Simulation summary

r2SCAN+rVV10 run on Sr4Bi3 (space group I-43d) finished: volumetric mass density = 6.29 g/cm3, E_compound − E_competing phases = 22 meV atom⁻¹, E_coh per atom = 3.30 eV per atom, electronic DOS g(EF) = 0.81 per eV per atom
r²SCAN run on ZnSiO3 (space group Pbcn) finished: volumetric mass density = 4.19 g/cm3, E_coh per atom = 5.39 eV per atom; vs measured: ZnSiO3 (ilmenite, R-3): density 5.253 g/cm³ (X-ray density, powder X-ray diffraction)
r²SCAN run on Sn5Bi6 (space group R-3m) finished: volumetric mass density = 8.75 g/cm3, E_compound − E_competing phases = 95 meV atom⁻¹, E_coh per atom = 2.63 eV per atom, electronic DOS g(EF) = 0.53 per eV per atom
r²SCAN run on Be2SiO4 (space group I-42d) finished: volumetric mass density = 3.22 g/cm3, E_compound − E_competing phases = 75 meV atom⁻¹, E_coh per atom = 6.31 eV per atom; vs measured: Be2SiO4 (phenakite, R-3): density 3 g/cm³ (natural, approximate)
r²SCAN run on SnGe3O8 (space group Immm) finished: volumetric mass density = 6.42 g/cm3, E_compound − E_competing phases = 42 meV atom⁻¹, E_coh per atom = 4.92 eV per atom
r²SCAN run on Tl2Zn3Se4 (space group P2/c) finished: volumetric mass density = 6.62 g/cm3, E_coh per atom = 2.75 eV per atom
r²SCAN run on Sc2WB6 (space group P63/mmc) finished: volumetric mass density = 6.74 g/cm3, E_compound − E_competing phases = 9 meV atom⁻¹, E_coh per atom = 6.74 eV per atom, electronic DOS g(EF) = 0.11 per eV per atom
r2SCAN+rVV10 run on CdPb2O (space group I4/mmm) finished: volumetric mass density = 10.45 g/cm3, E_compound − E_competing phases = 48 meV atom⁻¹, E_coh per atom = 3.21 eV per atom, electronic DOS g(EF) = 0.27 per eV per atom